Calculated properties

orthorhombic Pd<sub>2</sub>GeSi [Pmn2<sub>1</sub>, No. 31], (100) slab, t<sub>film</sub> = 3.5 Å by LDA → density of states within about 0.2 eV of the Fermi energy 0.281 states/eV per atom
monoclinic Ti<sub>3</sub>Te<sub>4</sub> [C2/m, No. 12], (001) slab, t<sub>film</sub> = 6.2 Å by PBE → density of states within about 0.2 eV of the Fermi energy 0.916 states/eV per atom
ZrTiN [Cmmm] by LDA → density of states within about 0.2 eV of the Fermi energy 0.555 states/eV per atom
monoclinic TaW [C2/m, No. 12], (100) slab, t<sub>film</sub> = 11.2 Å by PW91 → density of states within about 0.2 eV of the Fermi energy 0.940 states/eV per atom
hexagonal TaSiC<sub>2</sub> [P6<sub>3</sub>mc, No. 186] by PBE → density of states within about 0.2 eV of the Fermi energy 0.357 states/eV per atom
monoclinic Ni<sub>2</sub>GeSi [P2<sub>1</sub>, No. 4], (100) slab, t<sub>film</sub> = 13.6 Å by LDA → density of states within about 0.2 eV of the Fermi energy 0.379 states/eV per atom
rhombohedral PtAg<sub>3</sub>Cu<sub>4</sub> [R3m, No. 160], (11-20) slab, t<sub>film</sub> = 5.4 Å by LDA → density of states within about 0.2 eV of the Fermi energy 0.357 states/eV per atom
tetragonal ZrCuSiP [P4/nmm, No. 129] by PBE → density of states within about 0.2 eV of the Fermi energy 0.152 states/eV per atom
orthorhombic WMoGeSi<sub>3</sub> [Amm2, No. 38], (010) slab, t<sub>film</sub> = 4.6 Å by r2SCAN → density of states within about 0.2 eV of the Fermi energy 0.559 states/eV per atom
monoclinic Hf<sub>3</sub>Zr<sub>2</sub>N<sub>5</sub> [C2/m, No. 12] by PBE → density of states within about 0.2 eV of the Fermi energy 0.332 states/eV per atom
L12 TaIr<sub>3</sub> [Pm-3m, No. 221], (111) slab, t<sub>film</sub> = 6.8 Å by PBE → density of states within about 0.2 eV of the Fermi energy 0.869 states/eV per atom
face-centered cubic Ru, (001) slab, t<sub>film</sub> = 3.8 Å by LDA → density of states within about 0.2 eV of the Fermi energy 1.889 states/eV per atom